Calculated properties

Formula  Space group  Method  Remark  Energy relative to the composition-weighted average of Sb2InSe4Cl and Sb2InS4Cl in their C2/m forms [meV/atom]
Cl2 In2 S5 Sb4 Se3  P1, no. 1  DFT-HSE06  doubtful: it includes the strain energy of another functional's geometry  12.80